First-principles data

[PBE] Sn₂Ge₅Si (P3m1, No. 156), Ga-on-Ge substitution (Ga_Ge) (site 4 of 5), 20% Ga: lattice parameter a = 4.175 Å, c lattice constant = 13.99 Å, mean dopant–neighbour distance over the 4 closest atoms = 2.572 Å, relative change in volume per atom = -0.070 %
[PBEsol] Hf₂ZrCN (R3m, No. 160): average volume per atom = 14 A^3/atom
[PET-MAD-S 1.6+D3(BJ) (machine-learned potential)] WMoS₂Te₂ (Cm, No. 8) (remark: without LO-TO splitting): maximum zone-center phonon frequency (no LO-TO splitting) = 390 cm⁻¹
[r2SCAN] fluorite-type NiSi₂, (110)-oriented surface, 5.7 Å film: DOS near EF (about ±0.2 eV) = 0.414 states/eV per atom